Simulation summary

TaTi$_{4}$C$_{5}$ (I4/m, no. 87) by DFT-PBEsol => near-Fermi-level density of states (DOS, window half-width ≈ 0.2 eV) 0.224 states/eV per atom, polycrystalline shear modulus in the Voigt-Reuss-Hill approximation 208.2 GPa, E$_{Hill}$ 501.8 GPa, elastic stiffness coefficient c$_{11}$ 579.4 GPa, elastic stiffness coefficient c$_{12}$ 142.9 GPa, elastic stiffness coefficient c$_{13}$ 127.8 GPa
(001) MgNi$_{4}$As$_{2}$ surface (P4$_{2}$/mnm, no. 136), 9.1-Å-thick slab by DFT-HSE06 => near-Fermi-level density of states (DOS, window half-width ≈ 0.2 eV) 0.497 states/eV per atom
(100) Ta$_{8}$Pt surface (I4/mmm, no. 139), 4.8-Å-thick slab by DFT-r2SCAN => near-Fermi-level density of states (DOS, window half-width ≈ 0.2 eV) 1.021 states/eV per atom
Pd$_{3}$AuSn, (001) slab, approximately 9 Å thick, indexed in the ordered unit cell, with In on the outermost Sn sites by DFT-PBEsol => near-Fermi-level density of states (DOS, window half-width ≈ 0.2 eV) 0.421 states/eV per atom
(10-10) Ru$_{2}$Ir$_{2}$CuAl$_{3}$ surface (R-3m, no. 166), 6.1-Å-thick slab by DFT (LDA) => near-Fermi-level density of states (DOS, window half-width ≈ 0.2 eV) 1.014 states/eV per atom
(110) Mg$_{3}$Pd$_{2}$In surface (P4/mmm, no. 123), 8.7-Å-thick slab by DFT-HSE06 => near-Fermi-level density of states (DOS, window half-width ≈ 0.2 eV) 0.362 states/eV per atom
(10-10) ScNiSn surface (P-62m, no. 189), 18.5-Å-thick slab by BEEF-vdW => near-Fermi-level density of states (DOS, window half-width ≈ 0.2 eV) 0.555 states/eV per atom
(100) LaInO surface (P4/nmm, no. 129), 4.0-Å-thick slab by DFT-PBEsol (remark: doubtful) => near-Fermi-level density of states (DOS, window half-width ≈ 0.2 eV) 0.558 states/eV per atom
VMnRuZn (F-43m), (110) surface, 8.3 Å film by BEEF-vdW (remark: doubtful) => near-Fermi-level density of states (DOS, window half-width ≈ 0.2 eV) 0.840 states/eV per atom, spin polarization near the Fermi level -26.47 %, largest on-site spin moment 3.595 μB
WMo2Ge6 (Fmmm), (010) surface, 8.2 Å film by DFT-r2SCAN => near-Fermi-level density of states (DOS, window half-width ≈ 0.2 eV) 0.561 states/eV per atom
Zr$_{3}$PtPd$_{2}$Al$_{3}$ (P-62m, no. 189) by DFT-HSE06 => near-Fermi-level density of states (DOS, window half-width ≈ 0.2 eV) 0.493 states/eV per atom
(101) Ca$_{3}$Ag$_{2}$Zn surface (P4/mmm, no. 123), 13.8-Å-thick slab by TASK => near-Fermi-level density of states (DOS, window half-width ≈ 0.2 eV) 0.562 states/eV per atom
(10-10) Co$_{2}$Ga$_{2}$Ge surface (P-3m1, no. 164), 10.2-Å-thick slab by WC => near-Fermi-level density of states (DOS, window half-width ≈ 0.2 eV) 0.767 states/eV per atom
(001) Pd$_{3}$Se$_{4}$ surface (C2/m, no. 12), 11.1-Å-thick slab by DFT-HSE06 => near-Fermi-level density of states (DOS, window half-width ≈ 0.2 eV) 0.409 states/eV per atom
(100) Ti$_{2}$Ni$_{2}$Sn surface (P4$_{2}$/mnm, no. 136), 6.7-Å-thick slab by DFT (LDA) => near-Fermi-level density of states (DOS, window half-width ≈ 0.2 eV) 0.915 states/eV per atom
Sb4Se3Te3 (Immm), (100) surface, 8.5 Å film by DFT-PBEsol (remark: doubtful) => near-Fermi-level density of states (DOS, window half-width ≈ 0.2 eV) 0.347 states/eV per atom
Ti$_{2}$TaIr (P4/mmm, no. 123) by DFT (LDA) => near-Fermi-level density of states (DOS, window half-width ≈ 0.2 eV) 0.923 states/eV per atom, Fermi velocity averaged over the Fermi surface 3.515 10⁵ m/s
Mg$_{3}$Sc$_{3}$Pd$_{2}$Au, (10-10) slab, thickness ≈ 12 Å, indices referred to the ordered cell by DFT-r2SCAN => near-Fermi-level density of states (DOS, window half-width ≈ 0.2 eV) 0.797 states/eV per atom
(11-20) Si$_{4}$C surface (R-3m, no. 166), 3.5-Å-thick slab by DFT-HSE06 (remark: doubtful) => near-Fermi-level density of states (DOS, window half-width ≈ 0.2 eV) 0.165 states/eV per atom
(110) FeIrCo$_{4}$ surface (Pmmm, no. 47), 8.2-Å-thick slab by DFT-r2SCAN (remark: not the ground state) => near-Fermi-level density of states (DOS, window half-width ≈ 0.2 eV) 0.842 states/eV per atom, spin polarization near the Fermi level -61.69 %, largest on-site spin moment 2.993 μB
Mn$_{2}$Bi$_{3}$, (0001) slab, about 9 Å thick, with chromium in place of the outermost manganese by DFT-r2SCAN => near-Fermi-level density of states (DOS, window half-width ≈ 0.2 eV) 0.603 states/eV per atom, spin polarization near the Fermi level 26.32 %, largest on-site spin moment 4.146 μB
Mg2Sc3Cu (P4/mmm), (110) surface, 9.2 Å film by DFT-HSE06 => near-Fermi-level density of states (DOS, window half-width ≈ 0.2 eV) 0.689 states/eV per atom
Nb2MoTe6 (C2/m), sheet, 1 layer by r2SCAN+D3(BJ) => near-Fermi-level density of states (DOS, window half-width ≈ 0.2 eV) 0.307 states/eV per atom
Cu$_{2}$MoCl$_{6}$ (R-3, no. 148), freestanding sheet, 1-layer slab by PBEsol+SOC => near-Fermi-level density of states (DOS, window half-width ≈ 0.2 eV) 0.518 states/eV per atom, largest on-site spin moment 1.790 μB, largest magnitude of the atomic orbital moment μ$_{L}$ 0.069 μB
(110) V$_{8}$Au surface (I4/mmm, no. 139), 6.3-Å-thick slab by DFT-PBEsol => near-Fermi-level density of states (DOS, window half-width ≈ 0.2 eV) 1.714 states/eV per atom
(0001) TiCo$_{3}$ surface (P6$_{3}$/mmc, no. 194), 14.4-Å-thick slab by DFT-r2SCAN (remark: doubtful) => near-Fermi-level density of states (DOS, window half-width ≈ 0.2 eV) 0.793 states/eV per atom, spin polarization near the Fermi level -73.54 %, largest on-site spin moment 1.577 μB
(10-11) Ir$_{2}$Cu$_{3}$ surface (R-3m, no. 166), 6.9-Å-thick slab by SOGGA => near-Fermi-level density of states (DOS, window half-width ≈ 0.2 eV) 0.741 states/eV per atom
(110) V$_{3}$W$_{6}$Cr$_{2}$ surface (C2/m, no. 12), 4.2-Å-thick slab by DFT-PBEsol => near-Fermi-level density of states (DOS, window half-width ≈ 0.2 eV) 1.248 states/eV per atom
(101) Hf$_{5}$CuZn$_{4}$ surface (P4/mmm, no. 123), 9.5-Å-thick slab by DFT (LDA) => near-Fermi-level density of states (DOS, window half-width ≈ 0.2 eV) 0.998 states/eV per atom
(100) Ta$_{4}$Ga$_{2}$N surface (Pbam, no. 55), 10.8-Å-thick slab by HSE12s => near-Fermi-level density of states (DOS, window half-width ≈ 0.2 eV) 0.443 states/eV per atom
Au8Sn (I4/mmm), (001) surface, 4.1 Å film by DFT (LDA) => near-Fermi-level density of states (DOS, window half-width ≈ 0.2 eV) 0.399 states/eV per atom
Nb$_{8}$Fe (Fmmm, no. 69) by r2SCAN+rVV10 => near-Fermi-level density of states (DOS, window half-width ≈ 0.2 eV) 0.968 states/eV per atom